Computed values

Sr₂PtO₄ (Cmmm) by HSE06 → computed Eg^dir 2.781 eV
Sn₆Se₅Te (P-3m1) by TASK (remark: doubtful: the gap is so narrow that the bands may be crossed or inverted) → computed Eg^dir 0.111 eV
Au2ZnSiS2Te2 (C2) by HSE12s → computed Eg^dir 2.287 eV, median optical transition energy E_med 4.926 eV
PdS₂Cl₆ (P-1) by SOGGA11-X → computed Eg^dir 4.978 eV